DFT results

[RPBE//rev-vdW-DF2] H-transfer step from adsorbed SiHC(CH3)(NCH3)2 to the Ni(111) surface, SiHC(CH3)(NCH3)2* → SiC(CH3)(NCH3)2* + H* (remark: not checked against measurements): reaction energy for separately adsorbed reactants and products = -0.12 eV
[rev-vdW-DF2] surface reaction CHCNH2* → CHCNH* + H* over θ-CuAl2(101) (Al/Cu termination) (remark: not checked against measurements): reaction energy for separately adsorbed reactants and products = 0.17 eV